[r2SCAN+rVV10 with HSE06 band edges] SrCa8As6 (R-3, #148), Mn dopant on a Ca site, site 18f at 0.0 0.34 0.78, in the growth that favours it most (remark: further charges may be stable): formation energy with Fermi level at valence band top (charge +3) = 1.10 eV, formation energy with Fermi level at valence band top (charge +2) = 0.83 eV, formation energy with Fermi level at valence band top (charge +1) = 0.62 eV, formation energy with Fermi level at valence band top (charge 0) = 0.58 eV
[r2SCAN with HSE06 band edges] LaCuOS (P4/nmm), Zr on La's site, in the growth that favours it most: formation energy with Fermi level at valence band top (charge +1) = -0.08 eV
[r2SCAN with HSE06 band edges] La2OSeF2 (R-3m, #166), Cl dopant on an O site, in the growth that favours it most: formation energy with Fermi level at valence band top (charge +1) = -1.35 eV
[r2SCAN+rVV10 with HSE06 band edges] Cu2ZrTe3 (C2/m, #12), native Zr interstitial, in the growth that favours it most (remark: further charges may be stable): formation energy with Fermi level at valence band top (charge +4) = 2.48 eV
[r2SCAN with HSE06 band edges] wurtzite BN, Ge dopant on a B site, in the growth that favours it most: formation energy with Fermi level at valence band top (charge +1) = 1.85 eV
[r2SCAN with HSE06 band edges] CaTe2O5 (P21/c), interstitial O, in the growth that favours it most: formation energy with Fermi level at valence band top (charge +2) = -0.06 eV
[r2SCAN with HSE06 band edges] YOF (Pnma, #62), Ni dopant on an Y site, in the growth that favours it most: formation energy with Fermi level at valence band top (charge +1) = 0.79 eV
[r2SCAN with HSE06 band edges] baddeleyite-type NbON, native Nb interstitial, in equilibrium with the phases into which the crystal would decompose (remark: further charges may be stable): formation energy with Fermi level at valence band top (charge +5) = -5.37 eV, formation energy with Fermi level at valence band top (charge +4) = -4.19 eV, formation energy with Fermi level at valence band top (charge +3) = -2.77 eV, formation energy with Fermi level at valence band top (charge +2) = -0.84 eV, formation energy with Fermi level at valence band top (charge +1) = 1.12 eV
[r2SCAN with HSE06 band edges] rutile TiO2, Si dopant on an O site, in the growth that favours it most (remark: further charges may be stable): formation energy with Fermi level at valence band top (charge +4) = -8.96 eV, formation energy with Fermi level at valence band top (charge +3) = -5.74 eV
[r2SCAN with HSE06 band edges] double perovskite La2MgGeO6, Ca dopant on a La site, in the growth that favours it most: formation energy with Fermi level at valence band top (charge 0) = 1.74 eV
[r2SCAN with HSE06 band edges] Mg6ZrO8 (Fm-3m, #225), Al dopant on a Zr site, in the growth that favours it most (remark: further charges may be stable; The perfect crystal gains by a distortion that a defect or a carrier set off in another calculation, so it is probably unstable at 0 K, and these numbers are for the undistorted form; Its formation energy is below zero at every Fermi level, so either the crystal takes up this defect in bulk, or a competing phase that would limit it isn't listed): formation energy with Fermi level at valence band top (charge 0) = -0.28 eV
[r2SCAN with HSE06 band edges] KNa2O(OH) (I4mm, #107), native K interstitial, in the growth that favours it most: formation energy with Fermi level at valence band top (charge +1) = -0.87 eV, formation energy with Fermi level at valence band top (charge 0) = 2.93 eV
[r2SCAN with HSE06 band edges] Bi10O12(SeO4)3 (C2, #5), Pb dopant on a Bi site, site 4c at 0.24 0.5 0.82, in equilibrium with the phases into which the crystal would decompose (remark: further charges may be stable): formation energy with Fermi level at valence band top (charge +1) = 0.10 eV
[r2SCAN+rVV10 with HSE06 band edges] CsHoZnTe3 (Cmcm, #63), Mn dopant on a Zn site, in the growth that favours it most: formation energy with Fermi level at valence band top (charge 0) = 0.02 eV
[r2SCAN with HSE06 band edges] SrZr6O2F22 (P6_3mc, #186), Nb dopant on a Zr site, site 6c at 0.17 0.83 0.38, in the growth that favours it most (remark: The perfect crystal gains by a distortion that a defect or a carrier set off in another calculation, so it is probably unstable at 0 K, and these numbers are for the undistorted form): formation energy with Fermi level at valence band top (charge +1) = -3.64 eV, formation energy with Fermi level at valence band top (charge 0) = 0.89 eV, formation energy with Fermi level at valence band top (charge -1) = 6.86 eV
[r2SCAN+rVV10 with HSE06 band edges] hexagonal antiperovskite Ba3SbN, native Ba interstitial, in the growth that favours it most: formation energy with Fermi level at valence band top (charge +2) = 1.16 eV, formation energy with Fermi level at valence band top (charge +1) = 1.95 eV